Q: What does PBEsol give for the fcc Ir(111) / melt-quenched W₂N (≈ 10 Å) / fcc Ir(111) trilayer (lowest-energy configuration among 3 small samples, ordered bottom → top, parallel close-packed directions, leads aligned to each other) (remark: the same calculation in r2SCAN missed its lab check; a learned potential made the glass)?
A: The rigid work of separation (at the weakest rigid cut) is 4.43 J/m², the relaxed work of separation (at the weakest rigid cut) is 4.29 J/m², the rigid work of separation (between the lower Ir and the W2N) is 6.76 J/m² and the rigid work of separation (between the W2N and the upper Ir) is 6.94 J/m².

Q: What does r2SCAN give for an O atom (bonded to 1 In and 3 Zn at 1.96 to 2.07 Å) in amorphous In-Zn oxide (In:Zn = 1:3) (defect-free, quenched sample 4) (remark: such values missed their lab check; a learned potential made the glass)?
A: The quadrupole coupling C_Q of ¹⁷O is 2.41 MHz and the field-gradient asymmetry η is 0.76.

Task: estimate the scalar-relativistic r²SCAN result for an isolated pair of neutral Se and Pt atoms (lowest electronic state found).
Answer: energy of the next electron configuration found above the lowest (1.5 Å apart) 0.97 eV and energy of the next electron configuration found above the lowest (1.6 Å apart) 0.99 eV

Task: estimate the binary-encounter-Bethe (BEB) theory on Hartree-Fock orbitals with an ωB97M-V threshold result for gaseous TaF4Cl (name: chlorotetrafluorotantalum) (remark: not checked against measurements; Hartree-Fock's electronic state may differ from DFT's).
Answer: total electron-impact ionization cross section at 200 eV 8.42 Å², total electron-impact ionization cross section at 500 eV 5.50 Å² and total electron-impact ionization cross section at 1000 eV 3.49 Å²

Q: What does LAK + Boltzmann transport with a constant mean free path give for LuNiC2 in Amm2 (r2SCAN structure, axes a < b < c) (remark: not checked against measurements; the lattice has imaginary phonons at 295 K in one or more functionals)?
A: The transverse orbital magnetoresistance Δρ/ρ (averaged over three axes, with field times mean free path at 100 T nm) is 0.44 %, the transverse orbital magnetoresistance Δρ/ρ (averaged over three axes, with field times mean free path at 1000 T nm) is 19 %, the longitudinal orbital magnetoresistance Δρ/ρ (averaged over three axes, with field times mean free path at 100 T nm) is 0.18 % and the longitudinal orbital magnetoresistance Δρ/ρ (averaged over three axes, with field times mean free path at 1000 T nm) is 10 %.

Q: What does r²SCAN+rVV10 give for the etch step (*Si)2SiCl2 + HCl(g) → (*Si)SiCl3 + *SiH (HCl breaking the Si-Si back bond; once the site has reacted with 1 HCl) on Si(100) 2×1 with both atoms of every dimer bearing one Cl (surface area of 1.18 nm² per cell) (remark: includes the strain of a crowded layer)?
A: The Si-Cl distance at the transition state (a bond that the reaction forms) is 3.23 Å, the Si-H distance at the transition state (a bond that the reaction forms) is 1.74 Å, the Cl-H distance at the transition state (a bond that the reaction breaks) is 1.84 Å, the Si-Si distance at the transition state (a bond that the reaction breaks) is 2.87 Å and the lower bound on the transition state's imaginary frequency is 609 cm-1.

Task: estimate the r²SCAN+rVV10 result for an F atom (bonded to 3 Mo of the surface; one of 3 alike) of reacted NF3 (split into N (on Mo) and 3 × F (on Mo)) on uncovered (110) face of molybdenum (at a coverage of 0.89/nm²) (remark: other products may be lower).
Answer: shortest bond length F-Mo (to the surface) 2.13 Å, longest bond length F-Mo (to the surface) 2.32 Å and height above the adsorbate-free surface's top heavy atom 1.5 Å

Q: What does r2SCAN give for Oᵢ diffusion in wurtzite AlN (path: the lowest for long-range travel, charge 0) (remark: a rival form or path lies close; not checked against measurements)?
A: The migration barrier at a hydrostatic volume change of -1.5% is 1.782 eV, the migration barrier at a hydrostatic volume change of +1.5% is 1.746 eV, the migration barrier at -2% biaxial strain in the (001) plane is 2.032 eV, the migration barrier at -1% strain under uniaxial stress along [100] in the most favourable orientation is 1.797 eV and the migration barrier at +1% strain under uniaxial stress along [100] in the most favourable orientation is 1.713 eV.

Q: What does r²SCAN+rVV10 give for a Pca2_1 HfO₂ (010) slab in vacuum (6 cation layers) (polar axis along c, 1 O per surface replaced by 2 Cl each, per 26 Å² cell) (remark: not checked against measurements)?
A: The change from the bulk in the spacing between cation layers 1 and 2 (counted from the surface, mean of both faces) is -0.5 %, the change from the bulk in the spacing between cation layers 2 and 3 (counted from the surface, mean of both faces) is 0.2 % and the change from the bulk in the spacing between cation layers 3 and 4 (counted from the surface, mean of both faces) is -0.2 %.

Q: What does harmonic transition-state theory on rev-vdW-DF2 give for *CH₃C(C)C(CH)CH₂ + *O → *CH₃C(C)C(C)CH₂ + *OH on Ru(101̄5) (remark: this method missed its lab check on barriers)?
A: The log10 of the forward rate constant in s⁻¹ (200 °C, per site at unit coverages) is -1.7, the log10 of the forward rate constant in s⁻¹ (300 °C, per site at unit coverages) is 0.8, the log10 of the forward rate constant in s⁻¹ (400 °C, per site at unit coverages) is 2.6 and the log10 of the backward rate constant in s⁻¹ (300 °C, per site at unit coverages) is -2.6.

Task: estimate the PBEsol ΔSCF on r²SCAN geometries result for substitutional Na on the In site in bixbyite In₂O₃ (charge 0, on the In site with 6 O at 2.13 to 2.23 Å, atom: In with 5 O at 2.08 to 2.21 Å, 3.4 Å from the defect) (remark: such values missed their lab check, which had only other elements).
Answer: core-level In 3d binding-energy shift (relative to the same site in the perfect crystal) 0.14 eV and core-level In 3d binding-energy shift (relative to the mean over In's sites in the perfect crystal) 0.15 eV

Task: estimate the rev-vdW-DF2//r²SCAN+rVV10 result for As(NMe2)3 adsorbed on α-cristobalite SiO2(101) with 4.9 single silanols per nm² (associative (non-dissociative) adsorption at 0.61 nm⁻²) (remark: the same calculation in r2SCAN+rVV10 missed its lab check).
Answer: adsorption energy (negative if bound) -0.91 eV